2D NbOClBr (NbOI2 prototype), Cl top / Br bottom, uniform polarization reversal at fixed lattice by HSE06 on r²SCAN+rVV10 geometries (remark: not checked against measurements; not at this method's own saddle) -> switching barrier 38.00 meV per 8-atom cell
single layer of NbOI2-type NbOCl2, -1% isotropic in-plane strain, all dipoles reversed in unison, cell fixed along the path by HSE06 on r²SCAN+rVV10 geometries (remark: not checked against measurements; not at this method's own saddle) -> switching barrier 16.11 meV per 8-atom cell